First-principles data

SiGe:S (F-43m, N_S = 3.7×10²⁰ cm⁻³, 1.56% of Ge sites), chemically ordered alloy, ordered neutral dopants, lattice constants fixed at pristine r2SCAN values, dopant site symmetry -43m, SOC neglected / LAK on r2SCAN geometries (remark: not checked against measurements; another form is close in energy, and other methods may prefer it; its carriers are neither clearly free nor bound) / calculated VBM-referenced mean energy of the in-gap impurity band (IB) 0.92 eV / calculated in-gap impurity band minimum (energy above the VBM) 0.58 eV / calculated in-gap impurity band maximum above the valence band edge 1.04 eV / filling factor of the impurity band within the energy gap 98 % / S contribution to the impurity band in the band gap 15 % / contribution from the neighbours of S to the impurity band in the band gap 37 %
4H-SiC (P63mc) with S on 2.78% of the Si sites (1.3×10²¹ cm⁻³), periodic array of neutral dopants, site beside 4 C (hexagonal), at the undoped r2SCAN lattice, site symmetry m, no spin-orbit coupling / r²SCAN (remark: not checked against measurements; another form is close in energy, and other methods may prefer it) / calculated VBM-referenced mean energy of the in-gap impurity band (IB) 1.18 eV / calculated in-gap impurity band minimum (energy above the VBM) 0.92 eV / calculated in-gap impurity band maximum above the valence band edge 1.36 eV / filling factor of the impurity band within the energy gap 100 % / S contribution to the impurity band in the band gap 24 % / contribution from the neighbours of S to the impurity band in the band gap 40 %
S-doped Ge (Fd-3m, 3.12 at.% substitutional S, 1.4×10²¹ cm⁻³), regularly spaced neutral dopants, constrained to the pristine r2SCAN cell, no SO coupling, CBM assigned to the L point / HSE06 on r2SCAN geometries (remark: not checked against measurements; its carriers are neither clearly free nor bound) / calculated VBM-referenced mean energy of the in-gap impurity band (IB) 0.79 eV / calculated in-gap impurity band minimum (energy above the VBM) 0.04 eV / calculated in-gap impurity band maximum above the valence band edge 1.07 eV / filling factor of the impurity band within the energy gap 100 % / S contribution to the impurity band in the band gap 11 % / contribution from the neighbours of S to the impurity band in the band gap 38 %
β-Ga2O3 (C2/m) with As on 1.67% of the Ga sites (6.3×10²⁰ cm⁻³), periodic array of neutral dopants, site beside 6 O, at the undoped r2SCAN lattice, site symmetry m, no spin-orbit coupling / LAK on r2SCAN geometries (remark: not checked against measurements; another form is close in energy, and other methods may prefer it) / calculated VBM-referenced mean energy of the in-gap impurity band (IB) 1.68 eV / calculated in-gap impurity band minimum (energy above the VBM) 1.63 eV / calculated in-gap impurity band maximum above the valence band edge 1.70 eV / filling factor of the impurity band within the energy gap 100 % / As contribution to the impurity band in the band gap 29 % / contribution from the neighbours of As to the impurity band in the band gap 57 %
BP (F-43m) with Cd on 1.56% of the B sites (6.7×10²⁰ cm⁻³), periodic array of neutral dopants, at the undoped r2SCAN lattice, no spin-orbit coupling / TASK on r2SCAN geometries (remark: not checked against measurements; its carriers are neither clearly free nor bound; the valence band edge is ill-defined) / calculated VBM-referenced mean energy of the in-gap impurity band (IB) 0.12 eV / calculated in-gap impurity band minimum (energy above the VBM) -0.10 eV / calculated in-gap impurity band maximum above the valence band edge 0.38 eV / filling factor of the impurity band within the energy gap 76 % / Cd contribution to the impurity band in the band gap 13 % / contribution from the neighbours of Cd to the impurity band in the band gap 27 %
Te-substituted SnO₂ (P42/mnm, Sn-site dopant fraction x = 4.17%, N_Te = 1.1×10²¹ cm⁻³), periodic charge-neutral doping, pristine r2SCAN lattice constants, SOC not included / HSE06 on r2SCAN geometries (remark: not checked against measurements) / calculated VBM-referenced mean energy of the in-gap impurity band (IB) 1.84 eV / calculated in-gap impurity band minimum (energy above the VBM) 1.51 eV / calculated in-gap impurity band maximum above the valence band edge 1.94 eV / filling factor of the impurity band within the energy gap 100 % / Te contribution to the impurity band in the band gap 27 % / contribution from the neighbours of Te to the impurity band in the band gap 51 %
α-Ga₂O₃ (R-3c) containing 2.6×10²¹ cm⁻³ substitutional Sb on Ga sites (6.25% site fraction), periodic charge-neutral doping, pristine r2SCAN lattice constants, SOC not included / HSE06 on r2SCAN geometries (remark: not checked against measurements) / calculated VBM-referenced mean energy of the in-gap impurity band (IB) 2.94 eV / calculated in-gap impurity band minimum (energy above the VBM) 2.54 eV / calculated in-gap impurity band maximum above the valence band edge 2.99 eV / filling factor of the impurity band within the energy gap 100 % / Sb contribution to the impurity band in the band gap 36 % / contribution from the neighbours of Sb to the impurity band in the band gap 52 %